Simulation summary

According to MS2, Al₂Mo₄CN (P3̄m1) has a calculated band gap of 0.00 eV.
According to PBE, a freestanding sheet of germanium selenide (+1.6% in-plane uniaxial strain perpendicular to the shortest lattice vector) has an elastic strain energy of 1.482 meV atom⁻¹ and a σ_2D (uniaxial, tensile positive) of 0.497 N/m.
According to PBE, Ni₂Co₂B₃ (C2/c) has a highest spin magnetic moment among all atomic sites of 0.000 μ_B.
According to LDA, MnSbS₃ (C2/m) has a net spin moment of 0.00 μB/atom.
At the PW91 level, NbRuCN (P3m1) shows a N(E) within ~0.2 eV of E_F of 0.642 states/eV per atom and a mean magnitude of the group velocity on the Fermi surface of 2.993 10⁵ m/s.
According to PBE, a freestanding sheet of VWS₄ has a N(E) within ~0.2 eV of E_F of 0.505 states/eV per atom.
According to PBEsol, ZnMg₃O₄ (Cmmm) (+2.4% (001) biaxial strain, out-of-plane dimension fixed) has a frequency of the lowest Γ-point optical mode (negative values denote imaginary frequencies) of 142.3 cm^-1 and a mean high-frequency relative permittivity of 3.687.
According to PBE+D3(BJ), molybdenum trioxide (Ama2) (remark: doubtful) has an effective mass of electrons of 0.91 m0.
According to r2SCAN, Al₂CuAg (R3m) has a N(E) within ~0.2 eV of E_F of 0.273 states/eV per atom.
At the r2SCAN level, MnRuBa₃O₇ (I4mm) shows a net spin moment of 0.53 μB/atom.
At the r2SCAN level, Mn2SeSO8 (Amm2) (no spin) shows a cell parameter a of 5.446 angstrom, a lattice parameter b of 5.915 angstrom, a mass per unit volume of 4.450 g cm⁻³ and a mean nearest-neighbour (NN) spacing of 1.637 angstrom.
At the MACE-MPA-0 (machine-learned potential) level, NiFeMn (Imm2) (under biaxial strain of +2.4% in the (001) plane) shows an elastic strain energy of 11.16 meV atom⁻¹ and a mean biaxial stress (tension positive) of 6.328 GPa.
According to r2SCAN, lanthanum scandate (P3m1) (4.5 GPa) has a cell parameter a of 3.672 angstrom, a c lattice constant of 5.746 angstrom, a mass per unit volume of 5.738 g cm⁻³, a mean nearest-neighbour (NN) spacing of 2.184 angstrom, a minimum first-shell distance around La of 2.324 angstrom and a d_max from La to its first coordination shell of 2.700 angstrom. In experiments on LaScO3 (perovskite, Pnma) at ambient pressure, the density is 5.786 g/cm³ (from unit-cell volume).
According to PBEsol, ZnPdTi₂ (P4/mmm) (under biaxial strain of +1% in the (001) plane) has a N(E) within ~0.2 eV of E_F of 1.064 states/eV per atom, a mean magnitude of the group velocity on the Fermi surface of 2.708 10⁵ m/s, an elastic strain energy of 0.746 meV atom⁻¹ and a mean biaxial stress (tension positive) of 0.835 GPa.
At the PBEsol level, AlGa₂YN₄ (I4̄m2) (same cell size and shape as YSc₂AlN₄) shows a mean nearest-neighbour (NN) spacing of 2.114 angstrom and an average distance from the Ga site to its 6 nearest neighbors of 2.260 angstrom.
According to HSE06@PBE, thallium tetrafluoroaluminate (I4/mcm) (+1.5% (110) biaxial strain, out-of-plane dimension fixed) has a calculated band gap of 5.30 eV.
According to PBE+D3, arsenic triiodide (R3̄) has a calculated band gap of 2.04 eV. Measurements on it find a band gap of 2.08 eV (293 K, indirect, optical absorption).
According to AM05, alpha-tungsten has a N(E) within ~0.2 eV of E_F of 0.439 states/eV per atom, a mean magnitude of the group velocity on the Fermi surface of 8.285 10⁵ m/s, a G_H of 162.2 GPa, a Young's modulus (Voigt–Reuss–Hill average) of 419.4 GPa, an elastic tensor component C11 of 561.7 GPa and an elastic tensor component C12 of 224.3 GPa. Experimentally, W (Im-3m) has a shear modulus of 150 GPa (soft), a Young's modulus of 411 GPa (bcc), a C11 of 522.4 GPa (bcc, 298 K) and a C12 of 198 GPa (cubic, single crystal, 293 K).
According to CHGNet 0.3.0 (machine-learned potential), CoPtOSe (R3m) has an average volume per atom of 14.8 Å³ per atom.
According to LDA, Sn₆CuAg₅ (P3̄m1) (under biaxial strain of -0.5% in the (0001) plane) has an average volume per atom of 20.8 Å³ per atom.
According to PBE, SmMnCu4Ga (Pnma) has an average volume per atom of 15.6 Å³ per atom.
According to PBE, CaSrNa₅P₃ (I4̄m2) has a formation energy of -0.55 eV per atom.
According to PET-OMat-S (machine-learned potential), NiPtGeSi (P4mm) has a frequency of the lowest Γ-point optical mode (negative values denote imaginary frequencies) of 77.94 cm^-1.
At the revTPSS level, niobium trialuminide (I4/mmm) shows a formation energy of -0.35 eV per atom.
At the GFN1-xTB (tight binding) level, AlGa₂As₃ (Imm2) (uniaxially strained by +1.6% along [010]) (remark: without LO-TO splitting) shows a highest optical phonon frequency at Γ of 319 cm^-1.
According to LDA, Ca2O (R-3m) (on the lattice of Ca2N) has a basal-plane ρλ of 19.51 10⁻¹⁶ Ω m² and a ρ_0 × λ (∥ c) of 58.55 10⁻¹⁶ Ω m².
According to SCAN, VTi₄CN₄ (R3m) has a N(E) within ~0.2 eV of E_F of 0.442 states/eV per atom.
According to LDA, a sheet of CoRhS2Br2 (on the lattice of CoCrS2Br2) has a mean nearest-neighbour (NN) spacing of 2.301 angstrom, a vertical distance between the top and bottom atoms of 5.503 angstrom and an average distance from the Rh site to its 6 nearest neighbors of 2.364 angstrom.
According to PBEsol, Ba2Cu2PSb (P-6m2) (+3% biaxial strain in the (0001) plane, other dimensions held) has an elastic strain energy of 18.59 meV atom⁻¹ and a mean biaxial stress (tension positive) of 3.676 GPa.
At the PBE level, Ni₅PtFe₂ (Pmmm) (under biaxial strain of -2% in the (001) plane) shows a calculated band gap of 0.00 eV.
According to PET-OMat-S (machine-learned potential), FePtPdNi (Pmmm) has a bulk modulus B of 141 GPa.
At the PBE level, TiCd₂O₄ (Pbam) (remark: doubtful) shows a frequency of the lowest Γ-point optical mode (negative values denote imaginary frequencies) of -159.9 cm^-1.